Calculated properties

Task: estimate the PET-MAD-S 1.6 (machine-learned potential) result for rhombohedral Pb2CdSnSe4 [#160].
Answer: average volume per atom 27 Å³ per atom

Q: What does MS0 give for trigonal Ag7Al2 [#164] (remark: doubtful: it includes the strain energy of another functional's geometry)?
A: The ΔHf is -0.1 eV/atom.

Task: estimate the DFT-PBEsol result for Pb2Lu2O5 [P4/mmm] (on the lattice of Ba2Lu2O5).
Answer: computed lowest direct bandgap 0.494 eV

Task: estimate the DFT-PBEsol result for rhombohedral CoAg6 [#166].
Answer: net spin moment 0.2 μB/atom

Task: estimate the SevenNet-l3i5 (machine-learned potential) result for orthorhombic AgSbS [#62].
Answer: average volume per atom 27 Å³ per atom

Task: estimate the mBEEF result for triclinic C14H4Br10 [#2] (at 3 gigapascals).
Answer: computed lowest direct bandgap 3.106 eV

Task: estimate the DFT-PBEsol result for SrGa2PtO6 [R-3].
Answer: computed bandgap energy 2.6 eV

Q: What does DFT (r2SCAN) give for monoclinic Nb3Ni2Si3Ge [#8]?
A: The computed bandgap energy is 0.0 eV.

Q: What does DFT (r2SCAN) give for hexagonal SnSSe [#186] (ε_biax = +3% in the (0001) plane)?
A: The computed lowest direct bandgap is 1.179 eV.

Q: What does SevenNet-0 (machine-learned potential) give for KAgF2 [Pmma]?
A: The ΔHf is -1.8 eV/atom.

Task: estimate the DFT-PBEsol result for orthorhombic La2NiCuGe4 [#38].
Answer: ΔHf -0.8 eV/atom

Q: What does DFT (r2SCAN) give for trigonal Mg3Hg3S4Se2 [#156]?
A: The elastic constant C33 is 88.87 GPa, the elastic constant C44 is 14.04 GPa, the ν_VRH is 0.365, the polycrystalline longitudinal elastic wave velocity vl is 3.853 km s⁻¹, the transverse sound velocity vt of the polycrystalline aggregate is 1.778 km s⁻¹ and the θD from elastic constants is 202.5 K.